CdZnSnSb2Se in No. 156 by r2SCAN+rVV10 -> calculated bandgap 0.00 eV
LaMnFeCrN4 in No. 145 by r²SCAN -> calculated bandgap 0.00 eV
ZnCrTe2 in I-42d by HSE06 -> calculated bandgap 0.00 eV
Cr2TcO6 in No. 162 by r2SCANh -> calculated bandgap 0.00 eV
LiBiSe2 in No. 166 by r2SCAN+rVV10 -> calculated bandgap 1.34 eV
CrPoI in No. 164 by r2SCAN+rVV10 -> calculated bandgap 0.65 eV
CsMgCl3·6H2O in No. 15 by HSE06 -> calculated bandgap 6.40 eV
HfTi2Fe2Rh3Sn3 in No. 44 by r²SCAN -> calculated bandgap 0.00 eV
Ga3O4 in No. 186 by r²SCAN -> calculated bandgap 1.87 eV
MgHBO2 in No. 5 by HSE06 -> calculated bandgap 6.12 eV
KFeF4 in Pnma by r2SCAN+U -> calculated bandgap 3.62 eV
W4Al in No. 87 by r²SCAN -> calculated bandgap 0.00 eV